Simulation summary

Calculations on neutral antisite sulfur on the tellurium sublattice (S_Te) (site 4 of 4) in a sheet of Ga6Te4SeS (periodic cell with 60 atoms) with DFT-r2SCAN yield a computed widest gap near the Fermi level of 1.903 eV and a computed gap between filled and empty levels of 1.903 eV. With DD-r2SCANH, we obtain for a neutral magnesium monovacancy (V_Mg) (site 1 of 3) in CaMg6ZnO8 (space group P4/mmm, tetragonal) (periodic cell with 32 atoms) (remark: doubtful: the moment doesn't fit the electron count, so bands are partly filled on this k-mesh) a computed widest gap near the Fermi level of 4.431 eV, a computed gap between filled and empty levels of 0.000 eV, a net spin moment of the cell of 1.5 μB and a largest spin moment on one atom of 0.256 μB. Calculations on a neutral iodine monovacancy (V_I) (site 1 of 2) in NaIn2BiI6 (space group R3, rhombohedral) (periodic cell with 30 atoms) with DFT (LDA) (remark: doubtful) yield a computed widest gap near the Fermi level of 0.766 eV. Calculations on a bromine-on-chlorine substitution (Br_Cl) in GdWO4Cl (space group C2/m, monoclinic) (1 out of 4) with HISS yield a computed widest gap near the Fermi level of 4.648 eV, a computed gap between filled and empty levels of 4.648 eV, a net spin moment of the cell of 28 μB and a largest spin moment on one atom of 6.940 μB. Calculations on an indium-on-lead substitution (In_Pb) (site 2 of 2) in Pb2TiSnO6 (space group R3, rhombohedral) (1 out of 8) with r2SCAN0 yield a computed widest gap near the Fermi level of 3.144 eV, a computed gap between filled and empty levels of 0.824 eV, a net spin moment of the cell of 1 μB and a largest spin moment on one atom of 0.243 μB. With DFT-r2SCAN, we obtain for a chlorine-on-tellurium substitution (Cl_Te) in Li8N2Te (space group I41md, tetragonal) (1 out of 4) a computed widest gap near the Fermi level of 1.351 eV and a computed gap between filled and empty levels of 0.168 eV. Calculations on In2GaSe2S (space group P3m1, trigonal) with HSE06+D3(BJ) yield a computed widest gap near the Fermi level of 0.955 eV and a computed gap between filled and empty levels of 0.955 eV. Calculations on a gallium-on-silicon substitution (Ga_Si) in Ca2GeSiN4 (space group I-4, tetragonal) (1 out of 4) with DFT-PBEsol (remark: doubtful: the moment doesn't fit the electron count, so bands are partly filled on this k-mesh) yield a computed widest gap near the Fermi level of 3.148 eV and a computed gap between filled and empty levels of 0.000 eV.